First-principles data

r2SCAN run on In2TeO6 in P321, In and Te on each other's sites, charge: 0 finished: energy to exchange two nearby atoms = 3.29 eV
r2SCAN+rVV10 run on monoclinic NpGeBr₆ in C2/m finished: sizes of spin moments (with spin-orbit coupling, Np) = 2.83 μB